According to GAM, Ru3Ge (Fm-3m) (remark: doubtful: the cell is unstable against strain in DFT) has a shear modulus (VRH average) of 56.91 GPa, a VRH Young's modulus of 156.8 GPa, an elastic modulus C11 of 224.8 GPa, an elastic modulus C12 of 206.8 GPa, an elastic modulus C44 of 149.4 GPa and a Poisson's ratio ν_H in the Hill approximation of 0.377.
According to PET-OMat-S (machine-learned potential), rhombohedral PtSrBr6 (R-3, no. 148) has a shear modulus (VRH average) of 7.66 GPa, a VRH Young's modulus of 20.10 GPa, an elastic modulus C11 of 26.40 GPa, an elastic modulus C12 of 9.21 GPa, an elastic modulus C13 of 14.33 GPa and an elastic modulus C33 of 36.43 GPa.